{"compound": "β-Si3N4 (0001) surface without adsorbates", "system": "surface N atom (bonded to 2 Si, and to C of the adsorbate; 0.3 Å below the adsorbate-free surface's top heavy atom; one of 2 alike) beside reacted hexafluoroacetylacetone (enol) (split into C5HF6O2 (on N and Si) and H (on N)), surface coverage 0.67 nm⁻²", "method": "PBEsol ΔSCF on r2SCAN+rVV10 geometries", "remark": "its lab check passed, but had no case like this; the surface is metastable, as it has a lower form; other products may be lower", "N 1s BE (vs. E_vac of the adsorbate-free surface, one-point calibration to experiment) [eV]": 403.42, "N 1s CLS relative to the substrate component [eV]": 0.61}